## Ca substituting for Al at the (10-14) twin boundary in corundum Al2O3, most stable site, charge -1, one solute atom per 0.67 nm²
r2SCAN results
remark: no finite-size charge correction; the two grains differ in potential
closest Ca-O separation at the solute atom: 2.16 Å
closest Ca-Al separation at the solute atom: 2.81 Å
Bader charge on the Ca solute atom: 1.54 e
Voronoi cell volume of the Ca solute: 10.9 Å³